| crystal | symmetry | case | theory | remark | result |
|---|---|---|---|---|---|
| Mg38TeSe31S6 | P-6, No. 174 | (21-30) slab | r²SCAN | perhaps lowered by a distortion | surface energy 0.76 J/m² |
| CaSnF6 | Fm-3m, No. 225 | - | r²SCAN | - | net moment 0.00 μB per atom |